Computed values

La₂FeRhO₆ [P2₁/c] | r2SCAN+U | bulk modulus 182 GPa